crystal; symmetry; functional; remark; phonon-limited electrical resistivity along a at 373 K [μΩ-cm]; electron-phonon resistivity at 373 K along [001] [μΩ-cm]; direction-averaged phonon-limited resistivity at 373 K [μΩ-cm]
tetragonal RhTi2; I4/mmm; r²SCAN + Boltzmann transport; this method missed its lab check; 10.6; 20.8; 12.7